DFT results

According to DD-r2SCANH, K2Na2OSe (P4mm) ((100) in-plane biaxial strain of -1.6%) has a theoretical smallest direct gap of 4.220 eV.
At the GGA-PBEsol level, magnesium hafnate (R32) shows an elastic constant C33 of 373.3 GPa, an elastic constant C44 of 94.07 GPa, a Poisson's ratio (Hill average) of 0.262, a longitudinal speed of sound in a polycrystal of 6.269 km/s, a transverse speed of sound in a polycrystal of 3.560 km/s and an elastic Debye temperature of 513.9 K.
According to HSE, Au5AgZn (P4/mmm) has a theoretical band gap of 0.00 eV.
According to PET-MAD-S 1.6 (machine-learned potential), cubic perovskite barium zirconium sulfide has a volume of 25.4 Å³/atom.
According to PBE0, Bi2ScO4F (C2/m) (cell parameters taken from Bi2TlO4F) has a theoretical band gap of 4.21 eV.
At the GGA-PBEsol level, SrCu2Si (P6_3/mmc) (cell parameters taken from CaCu2Si) shows a resistivity from phonons at 300 K (in the basal plane) of 9.733 μΩ cm, a resistivity from phonons at 300 K (along c) of 31.79 μΩ cm, an electron-phonon coupling constant λ of 0.280 and an electrons' mean free path at 300 K of 12.43 nm.
At the r²SCAN level, MgZn2CdS3Se (Cm) shows a static dielectric constant of 8.4.
At the r²SCAN level, SrRhSi6 (P4/mmm) (cell parameters taken from SrRhAl6) shows a mean distance to the nearest neighbour of 2.611 Å and a mean distance from the Si site to its first shell of neighbours of 2.728 Å.
According to optPBE-vdW, ZrTiPd (P4/nmm) ((001) in-plane biaxial strain of +0.8%) has a volume of 18.3 Å³/atom.
At the r2SCAN+D3(BJ) level, GaAlSeS (P3m1) ((0001) in-plane biaxial strain of -1%) shows an energy relative to the unstrained cell of 2.099 meV/atom and a mean in-plane stress, positive in tension of -1.405 GPa.
At the rev-vdW-DF2 level, Ba2Cu (I4/mmm) (cell parameters taken from Ba2Ag) shows a lowest optical phonon at the zone centre (negative if imaginary) of 43.70 cm⁻¹.
At the PBEsol+D3 level, KLiIn2Se4 (I-4) shows a mean electron effective mass of 0.23 m_e.
At the BEEF-vdW level, stannite copper zinc germanium sulfide (I-42m) shows a volume of 19.5 Å³/atom.
At the PET-OMat-S (machine-learned potential) level, InAl2PAs2 (I-4m2) shows a shear modulus (Hill average) of 35.00 GPa, a Young's modulus (Hill average) of 88.90 GPa, an elastic constant C11 of 118.9 GPa, an elastic constant C12 of 27.18 GPa, an elastic constant C13 of 48.48 GPa and an elastic constant C33 of 93.80 GPa.
According to PET-OMAD-S (machine-learned potential), Sr3VPO8 (R3m) (at 2.5 gigapascals) has a lowest optical phonon at the zone centre (negative if imaginary) of -38.59 cm⁻¹.
According to DD-RSH-CAM, Lu2TiO5 (C2/c) has a theoretical band gap of 6.22 eV.
At the r²SCAN level, NiAs-type titanium monoselenide shows a lattice constant a of 3.427 Å, a lattice constant c of 6.747 Å, a density of 6.140 g/cm³, a mean distance to the nearest neighbour of 2.600 Å, a shortest distance from Ti to its first shell of neighbours of 2.600 Å and a longest distance from Ti to its first shell of neighbours of 2.600 Å. Measurements on TiSe (P63/mmc) find a = 3.571, c = 6.301 Å (B8_1).
At the r²SCAN level, GaBrI2 (C2/m) (remark: doubtful: it includes the strain energy of another functional's geometry) shows a formation energy of -0.86 eV/atom.
According to SevenNet-0+D3(BJ) (machine-learned potential), CaAgSeBr (R-3m) has a bulk modulus of 30 GPa.
According to r²SCAN, antimony pentoxide (Fdd2) ((001) in-plane biaxial strain of -1%) has an energy relative to the unstrained cell of 1.045 meV/atom and a mean in-plane stress, positive in tension of -1.133 GPa.
According to GGA-PBEsol, Ti4CoSi (I422) has a density of states within about 0.2 eV of the Fermi level of 1.331 states/eV per atom, a shear modulus (Hill average) of 39.29 GPa, a Young's modulus (Hill average) of 108.4 GPa, an elastic constant C11 of 193.3 GPa, an elastic constant C12 of 138.2 GPa and an elastic constant C13 of 123.3 GPa.
At the GGA-PBEsol level, GaAl2P3 (I-4m2) (at 1 gigapascals) (remark: without LO-TO splitting) shows a highest zone-center phonon frequency of 453 cm-1.
According to r2SCAN+D3(BJ), PoSe2 (C2/m) has a highest zone-centre vibration of the computed cell of 209.4 cm⁻¹.
According to MACE-MPA-0 (machine-learned potential), Sn6S5Se (P-3m1) (cell parameters taken from Pb6S5Se) (remark: without LO-TO splitting) has a highest zone-center phonon frequency of 225 cm-1.